Computed values

## Li3AlGa2O6 [C2/m]
PBE results
remark: doubtful: it includes the strain energy of another functional's geometry
E<sub>mix</sub> (ref. LiGaO<sub>2</sub> and LiAlO<sub>2</sub>, both R-3m): 8.522 meV/atom